a CuInP2S6-type monolayer of CuGaP2S6 in its polar form, the polar form is taken with its dipole pointing up, in an applied vertical field D/ε0, positive upward, atoms held fixed, steps are vacuum above minus below, without the applied field's own drop
functional: PBEsol
remark: not checked against measurements
electrostatic potential step at D/ε_0 = -2 V/nm: -583.0 mV
electrostatic potential step at D/ε_0 = -1 V/nm: -71.8 mV
electrostatic potential step at D/ε_0 = -0.4 V/nm: 235.0 mV
electrostatic potential step at D/ε_0 = 0 V/nm: 439.4 mV
electrostatic potential step at D/ε_0 = 0.4 V/nm: 643.8 mV
electrostatic potential step at D/ε_0 = 1 V/nm: 950.5 mV